First-principles data

amorphous In-Ga oxide (In:Ga = 2:1), O atom (neighbours In at 2.12 Å (which has 6 O), In at 2.15 Å (3 O), In at 2.19 Å (6 O); 3.67 Å from the defect) at an O vacancy (charge 0; the missing O was bonded to 4 In; nearest metals In at 1.8 Å, In at 2.1 Å, In at 2.3 Å, In at 2.7 Å and Ga at 3.7 Å)
functional: r²SCAN with a full core hole
remark: such values missed their lab check; a learned potential made the glass
O K-edge XANES onset shift (same atom, with defect minus without): 0.06 eV
shift in the center of gravity of the O K-edge absorption relative to the same atom without the defect: -0.06 eV

a-InGaZnO (In:Ga:Zn = 2:1:2), O atom (neighbours Ga at 1.86 Å (which has 4 O), Zn at 2.00 Å (4 O), In at 2.19 Å (5 O), In at 2.57 Å (4 O); 2.23 Å from the defect) at an O vacancy (charge 0; the missing O was bonded to 2 In and 1 Ga; nearest metals In at 1.5 Å, In at 2.0 Å, Ga at 2.1 Å, Ga at 3.2 Å and Zn at 3.4 Å)
functional: r²SCAN with half a core hole
remark: such values missed their lab check; a learned potential made the glass
O K-edge XANES onset shift (same atom, with defect minus without): 0.19 eV
shift in the center of gravity of the O K-edge absorption relative to the same atom without the defect: -0.26 eV

low-density amorphous structure of InGaZnO4 at 5.24 grams per cubic centimetre, O atom (of a hydroxyl; neighbours Ga at 1.94 Å (which has 4 O), Zn at 2.11 Å (4 O), In at 2.24 Å (6 O); H at 0.974 Å; 0.97 Å from the defect) at interstitial H (charge +1; as a hydroxyl; nearest metals Ga at 2.3 Å, Zn at 2.6 Å, In at 2.6 Å, Zn at 3.1 Å and Zn at 3.4 Å)
functional: r²SCAN with half a core hole
remark: such values missed their lab check; a learned potential made the glass
O K-edge XANES onset shift (same atom, with defect minus without): 2.47 eV
shift in the center of gravity of the O K-edge absorption relative to the same atom without the defect: 1.19 eV

amorphous gallium-zinc oxide (5:1 Ga:Zn), O atom (of a hydroxyl; neighbours Ga at 1.90 Å (which has 4 O), Ga at 2.04 Å (5 O); H at 0.982 Å; 0.98 Å from the defect) at interstitial H (charge +1; as a hydroxyl; nearest metals Ga at 2.3 Å, Ga at 2.4 Å, Ga at 2.6 Å, Zn at 2.6 Å and Ga at 3.1 Å)
functional: r²SCAN with half a core hole
remark: such values missed their lab check; a learned potential made the glass
O K-edge XANES onset shift (same atom, with defect minus without): 1.60 eV
shift in the center of gravity of the O K-edge absorption relative to the same atom without the defect: 1.17 eV

a-InGaZnO (In:Ga:Zn = 3:2:1), O atom (neighbours Ga at 1.82 Å (which has 4 O), Ga at 1.93 Å (4 O), In at 2.08 Å (5 O); 2.7 Å from the defect) at an O vacancy (charge +2; the missing O was bonded to 2 In and 1 Ga; nearest metals In at 2.0 Å, In at 2.4 Å, Ga at 2.6 Å, Ga at 3.0 Å and Ga at 3.4 Å)
functional: r²SCAN with a full core hole
remark: such values missed their lab check; a learned potential made the glass
O K-edge XANES onset shift (same atom, with defect minus without): -0.19 eV
shift in the center of gravity of the O K-edge absorption relative to the same atom without the defect: -0.05 eV

amorphous indium-zinc oxide (1:3 In:Zn), O atom (neighbours Zn at 1.94 Å (which has 4 O), Zn at 1.96 Å (4 O), Zn at 2.01 Å (4 O), Zn at 2.01 Å (3 O); 2.4 Å from the defect) at an O vacancy (charge 0; the missing O was bonded to 2 In and 1 Zn; nearest metals Zn at 1.2 Å, In at 1.9 Å, In at 2.1 Å, Zn at 3.2 Å and Zn at 3.4 Å)
functional: r²SCAN with half a core hole
remark: such values missed their lab check; a learned potential made the glass
O K-edge XANES onset shift (same atom, with defect minus without): 0.24 eV
shift in the center of gravity of the O K-edge absorption relative to the same atom without the defect: -0.18 eV

amorphous indium-gallium oxide (1:2 In:Ga), O atom (neighbours Ga at 1.85 Å (which has 4 O), Ga at 1.93 Å (5 O), Ga at 1.93 Å (5 O); 3.09 Å from the defect) at an O vacancy (charge 0; the missing O was bonded to 3 Ga; nearest metals Ga at 1.6 Å, Ga at 1.7 Å, Ga at 2.3 Å, Ga at 2.9 Å and Ga at 3.1 Å)
functional: r²SCAN with half a core hole
remark: such values missed their lab check; a learned potential made the glass
O K-edge XANES onset shift (same atom, with defect minus without): -0.63 eV
shift in the center of gravity of the O K-edge absorption relative to the same atom without the defect: 0.10 eV

amorphous In-Zn oxide (In:Zn = 2:1), O atom (neighbours Zn at 2.06 Å (which has 4 O), In at 2.12 Å (5 O), In at 2.16 Å (5 O), In at 2.52 Å (6 O); 1.9 Å from the defect) at an O vacancy (charge +2; the missing O was bonded to 3 In; nearest metals In at 1.9 Å, In at 2.2 Å, In at 2.5 Å, In at 3.0 Å and In at 3.2 Å)
functional: LAK with a full core hole on r²SCAN geometries
remark: such values missed their lab check; a learned potential made the glass
O K-edge XANES onset shift (same atom, with defect minus without): -0.41 eV
shift in the center of gravity of the O K-edge absorption relative to the same atom without the defect: -0.01 eV

amorphous indium-zinc oxide (1:5 In:Zn), O atom (neighbours Zn at 1.95 Å (which has 4 O), Zn at 1.98 Å (4 O), In at 2.13 Å (5 O), In at 2.28 Å (5 O); 2.48 Å from the defect) at an O vacancy (charge 0; the missing O was bonded to 2 In and 2 Zn; nearest metals Zn at 1.7 Å, In at 1.9 Å, In at 2.3 Å, Zn at 2.3 Å and Zn at 2.9 Å)
functional: r²SCAN with half a core hole
remark: such values missed their lab check; a learned potential made the glass; it may ionize in a larger cell
O K-edge XANES onset shift (same atom, with defect minus without): -0.33 eV
shift in the center of gravity of the O K-edge absorption relative to the same atom without the defect: -0.30 eV